formula; symmetry; case; theory; remark; isotropic hyperfine interaction with the ²⁹Si nucleus [MHz]; ²⁹Si dipolar hyperfine coupling T (A∥ = a_iso + 2T) [MHz]
β-Si3N4; -; B-for-Si substitution paired with an O-for-N substitution, charge -1, spin 1/2, on the N site with 3 Si at a mean 1.74 Å, about C1 symmetry, nucleus: Si with 4 N at 1.72 to 1.76 Å, 3.1 Å from the atom with the most spin; HSE06; "this charge is never the stable one; the isotropic part lacks core polarization"; -88.2; -3.94
diamond cubic Si; Fd-3m; In–vacancy pair, charge -2, spin 1/2, about C2h symmetry, nucleus: Si with 4 Si at 2.35 to 2.36 Å, 3.91 Å from the atom with the most spin, mean of 4 alike; DD-PBE0 on HSE06 geometries; the isotropic part lacks core polarization; -8.34; -1.98
4H-SiC; -; O-for-C substitution paired with an interstitial H atom, 4H polytype, charge 0, spin 1/2, on the quasi-cubic site of C, about C1 symmetry, nucleus: Si with 1 H at 1.74 Å and 3 C at 1.86 to 1.89 Å, with the most spin; HSE06; "this charge is never the stable one; the isotropic part lacks core polarization"; -438; -48.7